Calculated properties

Crystal  Space group  Case  Functional  Electron affinity [eV]
ordered Rb0.5K0.5CdAs  P-3m1  (11-20)-oriented surface, film thickness 11.3 Å  r²SCAN  3.18
CsMnBiCl6  P312  (11-20)-oriented surface, film thickness 13.7 Å  GGA-PBEsol  3.61
TlMnAsI6  P312  (11-20)-oriented surface, film thickness 11.0 Å  HSE  3.94
ordered In0.5Al0.5As0.5Sb0.5  Pmn2_1  (100)-oriented surface, film thickness 10.8 Å  r²SCAN  3.78